Calculated properties

[r²SCAN] Ca2PdAl3 (R-3m), neutral Al vacancy, 24-atom cell: DOS within ~0.4 eV of EF = 0.448 states/eV per atom